When AgAu2In2 (space group P4/mbm) is calculated with r2SCAN meta-GGA, the interband ε2 (3 eV) is 4.6 and the interband ε2 (5 eV) is 2.9.

We ran r2SCAN meta-GGA on PuPtK₂O₆ (space group Fm3̄m, #225) and found that its nearest neighbours (Pt–O) is 2.01 Å, its nearest neighbours (Pu–O) is 2.06 Å and its nearest neighbours (K–O) is 2.88 Å.

We ran r2SCAN+rVV10 on IrCoSr₂ (space group R3m, #160) and found that its shear modulus is 15.1 GPa, its Young's modulus is 39.9 GPa, its Poisson ratio is 0.32, its density is 5.88 g/cm³, its hydrostatic bulk modulus is 31.9 GPa and its universal anisotropy index is 7.9.

We ran r2SCAN+U on CoPO₄ (space group I4̄, #82) and found that its mean Bader basin volume (Co) is 10.0 Å³, its mean Bader basin volume (P) is 2.8 Å³ and its mean Bader basin volume (O) is 18.3 Å³.

We ran r2SCAN meta-GGA on Ir₃Ru₃W₂ (space group Pm, #6) and found that its states at Fermi level with spin-orbit coupling is 0.42 per eV per atom and its cohesive energy with spin-orbit coupling is 6.89 eV/atom.

We ran r2SCAN+rVV10 on RbCe2Se3 (space group P63/mmc) and found that its states at the Fermi level per eV per atom of its element (Ce 5d) is 0.60, its states at the Fermi level per eV per atom of its element (Ce 4f) is 0.47 and its states at the Fermi level per eV per atom of its element (Se 4p) is 0.043.

When Ra₂LaC₃O₉F (space group P2₁/m, #11) is calculated with r2SCAN meta-GGA, the field gradient Vzz (La) is -5.69 ×10²¹ V/m², the field gradient's asymmetry (La) is 0.36, the quadrupole coupling size (La) is 28.3 MHz, the highest NQR line (La) is 5.99 MHz, the field gradient Vzz (F) is 1.31 ×10²¹ V/m² and the field gradient's asymmetry (F) is 0.76.

When C₁₃H₁₃ClO₅ (space group C2, #5) is calculated with r2SCAN+rVV10, the electrons per atom (filled shells, Cl 3p) is 5.2 and the band centre from the valence band top (filled shells, Cl 3p) is -2.88 eV.

We ran r2SCAN meta-GGA on InAu₄La₂Si₃ (space group P4̄m2, #115) and found that its interband ε2 (3 eV) is 14 and its interband ε2 (5 eV) is 7.9.

We ran r2SCAN meta-GGA on Zr₃GeN (space group Cmcm, #63) and found that its nearest neighbours (Zr–N) is 2.26 Å and its nearest neighbours (Zr–Ge) is 2.74 Å.

We ran r2SCAN meta-GGA on Ga3Al (space group Cmmm) and found that its formation energy is 0.13 eV/atom.

We ran r2SCAN+rVV10 on K5TlBr6 (space group C2/m) and found that its electrons per atom (filled shells, K 3p) is 6.0, its band centre from the valence band top (filled shells, K 3p) is -12.15 eV, its electrons per atom (filled shells, Tl 6s) is 1.9, its band centre from the valence band top (filled shells, Tl 6s) is -3.21 eV, its electrons per atom (filled shells, Tl 6p) is 0.8 and its electrons per atom (filled shells, Br 4p) is 5.7.

When Pd₂CuNa₂O₆ (space group C2/m, #12) is calculated with r2SCAN meta-GGA, the volume is 11.8 Å³/atom.

We ran r2SCAN meta-GGA on ScNb2C3 (space group Pnma) and found that its plasma frequency is 4.04 eV, its rms Fermi velocity is 5.60 ×10⁵ m/s, its resistivity times mean free path is 17.6 ×10⁻¹⁶ Ω m², its lowest plasma frequency is 3.45 eV, its highest plasma frequency is 4.56 eV and its resistivity times mean free path along best axis is 13.9 ×10⁻¹⁶ Ω m².

We ran r2SCAN meta-GGA on Os₂Ba₆ON₆ (space group R3̄, #148) and found that its electrons per atom (filled shells, Ba 5p) is 5.9, its band centre from the Fermi level (filled shells, Ba 5p) is -13.75 eV, its electrons per atom (filled shells, Os 5d) is 5.8, its band centre from the Fermi level (filled shells, Os 5d) is -4.64 eV, its electrons per atom (filled shells, O 2p) is 5.3 and its band centre from the Fermi level (filled shells, O 2p) is -3.69 eV.

We ran r2SCAN meta-GGA on YP2O7 (space group Pa-3) and found that its states at the Fermi level is 0.56 per eV per atom.